First-principles data

Calculations on the (010) surface of Mg6S5Se (C2/m) (5.5 Å film) with HSE12s yield a theoretical Eg (direct) of 1.561 eV.
With hybrid DFT (HSE06), we obtain for orthorhombic GeO2 (Pnma, no. 62) a theoretical Eg (direct) of 5.107 eV. Experiment gives GeO2 (rutile, P42/mnm) a band gap of 4.68 eV.
With r2SCAN+SOC, we obtain for the (101) surface of RbAuS2 (P4/mbm) (14.5 Å film) a theoretical Eg (direct) of 1.281 eV.
With DFT (LDA), we obtain for InGa2TeSe2 (Cm) a theoretical Eg (direct) of 0.308 eV.